DFT results

Calculations on Zr2Ni7 (space group C2/m) (r2SCAN structure, axes a < c < b) with DFT-r2SCAN yield a mean Fermi velocity of 2.86 ×10⁵ m/s.